1. B1 cadmium selenide, As_Se center, sublattice concentration 1/27: PBEsol ΔE_sub 1.59 eV
2. Sc12TiAl3 (space group No. 123), La_Sc center (site 1 of 5), sublattice concentration 1/24: PBEsol density of states within about 0.4 eV of the Fermi energy 1.274 states/eV per atom
3. ilmenite CdSnO3 (space group R-3), Gd substituting for Cd, 1 in 8: GAM calculated widest DOS gap near the Fermi level EF 1.182 eV, calculated HOMO-LUMO gap 0.000 eV [expt.: undoped CdSnO3 (ilmenite, R-3): band gap = 3.07 eV]
4. HfTaNb2S8 (space group C2/m), sheet, 1 layer: r2SCAN+D3(BJ) avg. NN distance rNN 2.470 angstrom, vertical height h between the lowest and highest atoms 3.127 angstrom, a-axis length 3.438 angstrom, unit cell dimension b 11.90 angstrom
5. 1T-hafnium diselenide (space group No. 164), Te_Hf center, 25% Te-doped: r2SCAN+rVV10 a-axis length 3.820 angstrom, length of lattice vector c 6.186 angstrom, avg. dopant–NN distance (6 neighbors) 2.758 angstrom, relative change in mean atomic volume 3.304 %
6. Ti2Nb5Mo (space group No. 139), (100) face, film thickness 9.1 Å: PET-MAD-S 1.6 (machine-learned potential) surface energy per unit area 2.19 J/m^2
7. Hf4Zr2C5 (space group No. 166), Nb_Hf center (site 1 of 2), sublattice concentration 1/12: r2SCAN ΔE_sub 0.29 eV
8. FeIr3Rh12 (space group P4/mmm): r2SCAN a-axis length 3.803 angstrom, length of lattice vector c 15.21 angstrom